the formation of WOCl₂ and CO₂ from WO₂Cl₂ and CO by gas-phase O-atom transfer was studied in ωB97X-D3(BJ), where its Hirshfeld charge on the W in the first product equals 0.61 e, its C-O distance (new bond in the second product) equals 1.16 Å, its C-O Mayer bond order (new bond in the second product) equals 2.11 and its Hirshfeld charge on the C in the second product equals 0.35 e.